First-principles data

Formula; Space group; Functional; Density of states at the Fermi level [per eV per atom]
rhombohedral NiPd3Se6; R3, no. 146; r2SCAN; 0.45